Simulation summary

Formula, Symmetry, Functional, Remark, Result
CaScTe2, R-3m, r²SCAN+rVV10, -, 3d orbital population per Sc atom (occupied states) 1.9; centre of gravity of the occupied Sc 3d states with respect to the Fermi energy -2.77 eV; 5s orbital population per Te atom (occupied states) 1.8; centre of gravity of the occupied Te 5s states with respect to the Fermi energy -12.58 eV; 5p orbital population per Te atom (occupied states) 5.0; centre of gravity of the occupied Te 5p states with respect to the Fermi energy -4.21 eV
Cs4GeCl6, R-3c, r²SCAN+rVV10, -, m*_DOS (electrons) 1.1 m₀; effective density of states in the conduction band at 300 K 2.9e+19 per cm³; energy of the next conduction band above the lowest one 0.26 eV; hole eff. mass 8.6 m₀; hole density-of-states effective mass 9.9 m₀; valence band effective density of states Nv at 300 K 7.8e+20 per cm³
Ca2MgZn4Si3, P-4m2, r2SCAN, -, resistivity–mean free path product along the worst axis 128 ×10⁻¹⁶ Ω m²
Pa2O4Te, R-3m, r²SCAN shifted to the HSE06 gap, -, long-wavelength limit of the optical refractive index n∞ 3.99; optical dielectric constant 16.0; refractive index at a wavelength of 589 nm 3.19; long-wavelength birefringence 0.157; Δn at 589 nm 0.911; direct absorption onset at α = 1 μm⁻¹ 0.72 eV
La5Zn4Ge, P4/mmm, r2SCAN, -, real part of the dielectric constant at a wavelength of 633 nm -3.4; dielectric loss factor ε″ at 633 nm wavelength 22
K2AgNpO6, I4/mmm, r²SCAN shifted to the HSE06 gap, "Its Ag is formally divalent, but has no moment here. Opposed spins weren't tried, and may lie lower and have a far wider gap, so this state and its values may be false", long-wavelength limit of the optical refractive index n∞ 2.56; optical dielectric constant 6.58; refractive index at a wavelength of 589 nm 3.40; long-wavelength birefringence 0.761; Δn at 589 nm 1.747; direct absorption onset at α = 1 μm⁻¹ 2.11 eV
AuSn2, Pnnm, r2SCAN, -, interband ε2 at 3 eV 15; interband ε2 at 5 eV 3.4
BaNi2Si2, Cmcm, r2SCAN, -, distance between the nearest nickel and silicon atoms 2.24 Å; distance between the nearest barium and nickel atoms 3.34 Å